crystal & space group & case & theory & remark & result \\
\hline
Janus PtSSe & P3m1 & sheet, 4 layers & PBE+D3(BJ) & - & energy of cleavage 0.76 J/m² \\
(110)-oriented 3C-silicon carbide surface & - & 7.8 Å film, hydrogen-capped & DFT (LDA) & - & E$_{vac}$ − E$_{CBM}$ 3.27 eV \\
Sc$_{3}$InN$_{4}$ & P-43m & - & DFT-PBE & - & mean atomic volume 15.0 Å³/atom \\
HfSnS4 & P3m1 & P substituting for S (site 3 of 4), 25% P & PBEsol0 & - & calculated gap between the highest occupied and lowest unoccupied levels 0.000 eV \\
Ge3Bi2Te6 & Cm & Al substituting for Ge (site 2 of 3), 1 in 9 & rVV10 & - & substitutional energy -0.16 eV \\
(11-20)-oriented MgZnSSe surface & R3m & 10.0 Å film & PBE+D3(BJ) & doubtful: it includes the strain energy of another functional's geometry & γ$_{surf}$ 0.68 J/m² \\
(010)-oriented Pt$_{2}$SSe$_{2}$Te surface & Cm & 5.7 Å film & DFT-PBEsol & - & γ$_{surf}$ 0.94 J/m² \\
Cu & - & (001) film, about 7 Å thick & PBE+D3(BJ) & - & work function φ 4.58 eV \\